According to r²SCAN on HSE06 geometries, the As_N–F_i pair in wurtzite gallium nitride (charge 0, spin 1/2, about Cs symmetry, nucleus: Ga with 4 N at 1.97 to 2.01 Å and 1 F at 2.04 Å, 3.79 Å from the atom with the most spin, mean of 2 alike) (remark: this charge is never the stable one; the isotropic part lacks core polarization; in a test radical the isotropic part was over 25% off the all-electron value) has a ⁶⁹Ga isotropic hyperfine coupling of -13.5 MHz and an axial hyperfine coupling constant b of ⁶⁹Ga (with A∥ = a + 2b) of 0.51 MHz.